Calculated properties

We ran optPBE-vdW on Fe6AlGaSi4 in #191 (remark: doubtful: it includes the strain energy of another functional's geometry) and found that its mixing energy relative to Fe$_{3}$GaSi$_{2}$ and Fe$_{3}$AlSi$_{2}$ in the P6/mmm structure is -0.763 meV/atom.